Simulation summary

Crystal & System & Theory & Electron affinity [eV] \\
\hline
CdI2 & Ga substituting for Cd in a sheet, 1 in 12 & BLYP+D3(BJ) & 4.96 \\